La8Pt2Se2Te3S (C2/m)
functional: DFT (PBEsol)
theoretical band gap: 0.00 eV

intermetallic Mg4GaSn3 (P4/mmm), neutral tin self-interstitial, supercell size: 32 atoms
functional: hybrid DFT (HSE06)
remark: doubtful
D(E) averaged from about 0.4 eV below to about 0.4 eV above E_F: 0.381 states/eV per atom

ordered In0.2Al0.8P (I-4), (100) slab, thickness t = 13.1 Å
functional: PET-OMat-S (machine-learned potential)
surface energy: 1.48 J/m^2

BaHfP2 (R-3m), (11-20) surface, 5.8 Å film
functional: DFT (r2SCAN)
surface energy: 1.01 J/m^2